Simulation summary

monoclinic Ge₅Te₄I₂ (C2, No. 5); vdW-DF-cx; magnetic moment: 0.0 Bohr magnetons per atom
rock-salt tin antimonide (Fm3̄m, No. 225); DFT (r2SCAN); transport spin polarisation Pt (negative for minority spin): 0.0 %
orthorhombic RbCuO (Cmcm, No. 63); hybrid DFT (HSE06); calculated min. direct gap: 2.37 eV
tetragonal LiPt₂Be (P4/mmm, No. 123); DFT (r2SCAN); enthalpy of formation: -0.7 eV per atom
tetragonal MgInN (P4/nmm, No. 129); r2SCAN+rVV10, for the best-conducting or the mean polarisation; ħω_p of the lowest plasmon (most conductive polarisation or polarisation average): 12.86 eV
tetragonal ThBiSb (P4/nmm, No. 129); DFT (r2SCAN); enthalpy of formation: -0.8 eV per atom
Ti₂AlC MAX phase (P6₃/mmc, No. 194); DFT (r2SCAN); magnetic moment: 0.0 Bohr magnetons per atom
orthorhombic Cu₂ZnO₂ (C222, No. 21); DFT (r2SCAN); average electron effective mass: 0.71 m₀